Calculated properties

Q: What does DFT (r2SCAN) give for Co-doped Σ9 (114)[11̄0] symmetric tilt grain boundary in bcc W (one solute atom per 0.85 nm²) (remark: not checked against measurements)?
A: The segregation energy to the free surface, referenced to a substitutional solute in bulk W, most favourable site on either fracture surface (negative favours segregation) is -1.66 eV.